Calculated properties

Q: What does MACE-MPA-0 (machine-learned potential) give for hexagonal cesium manganese iodide (No. 194) ([1-100]–[0001] shear strain: +1.2%)?
A: The strain energy is 0.028 meV/atom and the shear stress is 0.018 GPa.

Task: estimate the rev-vdW-DF2 result for WMoS2Te2 (P-6m2) (-0.8% biaxial strain in the (10-10) plane).
Answer: strain energy 0.787 meV/atom and mean in-plane stress (negative in compression) -0.791 GPa

Task: estimate the vdW-DF-cx result for tetragonal ordered In₀.₄Ga₀.₆Sb (No. 119) ((001) biaxial strain, ε = +1.6%) (remark: doubtful).
Answer: strain energy 3.130 meV/atom

Task: estimate the r2SCAN result for monoclinic AgCu₂Sn (No. 6) (+1.2% [001] uniaxial strain) (remark: doubtful).
Answer: strain energy 0.312 meV/atom

Task: estimate the GFN1-xTB (tight binding) result for tetragonal ordered Sn₀.₀₆₂₅Si₀.₄₃₇₅Ge₀.₅ (No. 115) ([001]–[100] shear strain: +1.5%).
Answer: strain energy 0.702 meV/atom and shear stress 0.637 GPa

Task: estimate the PET-OMat-S+D3(BJ) (machine-learned potential) result for monoclinic In₃GaAlSb₅ (No. 8) ((100) biaxial strain, ε = -1.5%).
Answer: strain energy 3.619 meV/atom and mean in-plane stress (negative in compression) -1.227 GPa

Task: estimate the GFN1-xTB (tight binding) result for monoclinic SnSi₂Ge₃ (No. 9) ((001) biaxial strain, ε = +1.5%).
Answer: strain energy 4.838 meV/atom and mean in-plane stress (negative in compression) 2.062 GPa

Task: estimate the MACE-MPA-0 (machine-learned potential) result for monoclinic ordered Sn₀.₁Ge₀.₆Si₀.₃ (No. 8) (-1.2% [100] uniaxial strain).
Answer: strain energy 1.213 meV/atom and uniaxial stress (+ tensile, − compressive) -1.392 GPa

Task: estimate the PBE+D3(BJ) result for trigonal ordered Mg₀.₅Zn₀.₅O (No. 156) ((0001) biaxial strain, ε = +1.6%).
Answer: strain energy 3.416 meV/atom and mean in-plane stress (negative in compression) 2.852 GPa

Task: estimate the PET-OMat-S (machine-learned potential) result for triclinic Y₆CoBr₁₀ (No. 2) (-3% [100] uniaxial strain, lateral dimensions fixed).
Answer: strain energy 3.915 meV/atom and uniaxial stress (+ tensile, − compressive) -1.256 GPa

Task: estimate the PET-OMat-S+D3(BJ) (machine-learned potential) result for MnO2 (P42nm) (-2% biaxial strain in the (001) plane).
Answer: strain energy 8.879 meV/atom and mean in-plane stress (negative in compression) -7.625 GPa

Q: What does Tersoff (force field) give for trigonal ordered Si₀.₅Ge₀.₅ (No. 156) (-2% [0001] uniaxial strain)?
A: The strain energy is 4.371 meV/atom and the uniaxial stress (+ tensile, − compressive) is -3.289 GPa.